Computed values

Crystal  Method  Remark  Index of refraction at 1550 nm
a-Ga17Ge28Se55 (at.%)  r²SCAN with HSE06's shift  a learned potential made the glass  3.058
a-Ge42Te28S30 (at.%)  r²SCAN with HSE06's shift  a learned potential made the glass  3.399
a-Ge41Sb19Te27Se13 (at.%)  r²SCAN with HSE06's shift  a learned potential made the glass  4.716
amorphous Ge11Ag6Te83  r²SCAN with HSE06's shift  a learned potential made the glass  5.016
amorphous Sb40Te39Se21  r²SCAN with HSE06's shift  a learned potential made the glass  4.355
a-Ge25Si8Se33S34 (at.%)  r²SCAN with HSE06's shift  a learned potential made the glass  2.198
a-Ge45Sb18Te37 (at.%)  r²SCAN with HSE06's shift  a learned potential made the glass  4.907
a-Ge18As23Se59 (at.%)  r²SCAN with HSE06's shift  a learned potential made the glass  2.710
a-Sb37Te63 (at.%)  r²SCAN with HSE06's shift  a learned potential made the glass  4.776
a-Ge12Si6Se61S21 (at.%)  r²SCAN with HSE06's shift  a learned potential made the glass  2.310
a-Ge14Sb6Te68Se12 (at.%)  r²SCAN with HSE06's shift  a learned potential made the glass  4.186
amorphous Sb22Si19Ge12Se47  r²SCAN with HSE06's shift  a learned potential made the glass  3.098
a-Ge27As26Te35S12 (at.%)  r²SCAN with HSE06's shift  a learned potential made the glass  3.805
a-Ge28Te29Se43 (at.%)  r²SCAN with HSE06's shift  a learned potential made the glass  3.022
amorphous Ge27Sb26As15Se32  r²SCAN with HSE06's shift  a learned potential made the glass  4.310
a-Ge12As30Te26S32 (at.%)  r²SCAN with HSE06's shift  a learned potential made the glass  3.181